Computed values

BLYP predicts that Pt3In (space group Pm-3m) (on the lattice of Pt3Ag) has a ν (Hill average) of 0.373, a longitudinal sound velocity v<sub>l</sub> (polycrystalline) of 4.027 km/s, a transverse wave speed c<sub>T</sub> in a polycrystalline solid of 1.813 km/s and a θ<sub>D</sub> from elastic constants of 236.5 K. Experiment gives unstrained Pt3In (Cu3Au type, Pm-3m) a Debye temperature of 272 K (calorimetric, extrapolated to 0 K).
DFT (PBEsol) predicts that cubic WO<sub>3</sub> has a ν (Hill average) of 0.275, a longitudinal sound velocity v<sub>l</sub> (polycrystalline) of 7.772 km/s, a transverse wave speed c<sub>T</sub> in a polycrystalline solid of 4.330 km/s and a θ<sub>D</sub> from elastic constants of 598.3 K. In experiments on WO3 (phase not stated), the Debye temperature is 380 K (1 to 55 K, calorimetric, heat capacity).